DFT results

RPBE//r²SCAN+rVV10 gives the reaction Sn(CH3)3* + F* + Al(CH3)3(g) → Sn(CH3)4* + AlF(CH3)2(g) at a top Sn atom (originally bonded to 6 F) on SnF4(001) slab (1.65 nm² supercell) (remark: not checked against measurements; a state is an ion pair, not a neutral adsorbed molecule; a state may be metastable) an energy of reaction for ligand uptake of -0.58 eV.